DFT results

r2SCAN gives Hf2ZnSi (P2_1/m, no. 11) a ΔHf of -0.59 eV/atom. r2SCAN+rVV10 gives Cs4HClF2 (P2/m, no. 10) a ΔHf of -2.08 eV/atom. r2SCAN gives Ba3CdIrO6 (R-3c, no. 167) a ΔHf of -2.16 eV/atom. r2SCAN predicts that Sr2CuP2 (C2/m, no. 12) has a ΔHf of -1.02 eV/atom. r2SCAN gives SbP5O14 (Pnma) a ΔHf of -2.11 eV/atom. r2SCAN predicts that YbReN3 (C2/c, no. 15) has a ΔHf of -0.79 eV/atom. r2SCAN+U+rVV10 predicts that C20H28CoNa2O26 (P-1) has a ΔHf of -0.93 eV/atom. r2SCAN predicts that Mg3PdPt2Ga3 (P-62m, no. 189) has a ΔHf of -0.69 eV/atom. r2SCAN predicts that BaPd2Ga5 (Immm, no. 71) has a ΔHf of -0.57 eV/atom. r2SCAN gives Co2Ni (C2/m, no. 12) a ΔHf of 0.00 eV/atom. r2SCAN predicts that HfNb2Mn (Immm, no. 71) has a ΔHf of 0.04 eV/atom. r2SCAN gives zinc selenide (ZnSe) (R3m, no. 160) a ΔHf of -0.85 eV/atom. When ZnSe (F-43m) is measured, the formation enthalpy is -0.846 eV/atom. r2SCAN predicts that Tm5Co4Si14 (P2_1/c, no. 14) has a ΔHf of -0.64 eV/atom. r2SCAN gives CuIn2PS2 (I-4m2, no. 119) a ΔHf of -0.54 eV/atom. r2SCAN gives Sr4Nb3O10(PO4) (P1, no. 1) a ΔHf of -3.11 eV/atom. r2SCAN gives La3Pd2Ge7 (P2/m, no. 10) a ΔHf of -0.73 eV/atom. r2SCAN gives CsNa2NpF6 (R3) a ΔHf of -3.38 eV/atom. r2SCAN gives NbRuRhIr (Pmmm) a ΔHf of -0.50 eV/atom. r2SCAN predicts that La6AgIn5 (Cmmm, no. 65) has a ΔHf of -0.57 eV/atom. r2SCAN+rVV10 predicts that C9H17Cl4N3O5Pt (P-1, no. 2) has a ΔHf of -0.44 eV/atom. r2SCAN+rVV10 predicts that Tl2CePuS4 (P2/m, no. 10) has a ΔHf of -1.60 eV/atom. r2SCAN predicts that Ca2Pd2Al (Fdd2) has a ΔHf of -0.77 eV/atom. r2SCAN gives YCoGeH (P4/nmm, no. 129) a ΔHf of -0.67 eV/atom. r2SCAN gives K2PuO4 (I4/mmm, no. 139) a ΔHf of -2.48 eV/atom. r2SCAN predicts that Yb5Si3O12S (P6_3/m, no. 176) has a ΔHf of -3.31 eV/atom. r2SCAN+U gives CaZn3V4O12 (P-1) a ΔHf of -2.32 eV/atom. r2SCAN gives Li3PrBi2 (P-3m1, no. 164) a ΔHf of -0.85 eV/atom. r2SCAN predicts that Mn2Cu3Au4 (C2/m, no. 12) has a ΔHf of -0.17 eV/atom. r2SCAN+rVV10 predicts that C5H7BClNO2 (Pc, no. 7) has a ΔHf of -0.56 eV/atom. r2SCAN+rVV10 gives Na5BiSe4 (Immm, no. 71) a ΔHf of -1.03 eV/atom. r2SCAN gives Dy3Ni7B2 (P6_3/mmc, no. 194) a ΔHf of -0.52 eV/atom. r2SCAN+U gives Na2U(PO4)2 (P-3, no. 147) a ΔHf of -2.80 eV/atom.